Calculated properties

Hg₂GeTe₄ [I4̄2m]
functional: DFT-r2SCAN
CBM effective mass: 0.09 m_e

Mg3Cd4Se7 [R3m], on the lattice of Mg3Zn4Se7
functional: HSE12
CBM effective mass: 0.18 m_e